Calculated properties

formula & symmetry & case & method & remark & result \\
\hline
tetragonal FePt$_{2}$Zn & P4/mmm & - & PBEsol+DMFT & - & theoretical band gap 0.00 eV \\
monoclinic Al$_{6}$AsP$_{5}$ & Cm & - & PBEsol & doubtful & CBM effective mass 0.31 m_0 \\
hexagonal NbB$_{2}$ & P6$_{3}$/mmc & - & PBEsol & - & cell volume per atom 9.7 Å³/atom \\
tetragonal HfAgGe$_{2}$ (1 0 1) & P4/nmm & t$_{film}$ = 3.6 Å & r2SCAN & - & ⟨d$_{NN}$⟩ 2.600 Å; z$_{max}$ − z$_{min}$ of the slab's atomic positions 2.692 Å; closest atom–atom distance 2.470 Å \\
tetragonal Y$_{2}$Rh$_{2}$Au (1 0 0) & P4/mbm & t$_{film}$ = 10.7 Å & PBEsol & - & average DOS within approximately ±0.2 eV of the Fermi level 0.581 states/eV per atom \\
monoclinic Hg$_{2}$As$_{3}$Br (0 1 0) & C2/c & t$_{film}$ = 9.3 Å & PBEsol & - & electron work function 5.24 eV \\
CrRh$_{8}$ & - & film, in (100) orientation,, parent-cubic {110} orientation, with a thickness of about 8 Å & PBEsol & - & electron work function 4.56 eV \\
tetragonal NbPd$_{3}$Zn$_{2}$ & P4/mmm & point defect Ti$_\text{Nb}$, 1 out of 4 & r2SCAN & - & substitutional energy -0.38 eV \\
orthorhombic ScGe$_{2}$ (1 0 0) & Cmcm & t$_{film}$ = 7.7 Å & BEEF-vdW & doubtful: it includes the strain energy of another functional's geometry & surface formation energy 1.32 J/m2 \\
rhombohedral HgZn$_{4}$SeTe$_{4}$ & R3m & - & r2SCAN & - & E$_{f}$ -0.51 eV atom⁻¹ \\
monoclinic Ba$_{4}$Sr$_{2}$Ca$_{3}$ (0 0 1) & C2/m & t$_{film}$ = 9.9 Å & r2SCAN & - & ⟨d$_{NN}$⟩ 3.988 Å; z$_{max}$ − z$_{min}$ of the slab's atomic positions 7.133 Å; closest atom–atom distance 3.858 Å \\
tetragonal Fe$_{8}$Si & I4/mmm & - & vdW-DF-cx & doubtful: it includes the strain energy of another functional's geometry & E$_{f}$ -0.08 eV atom⁻¹ \\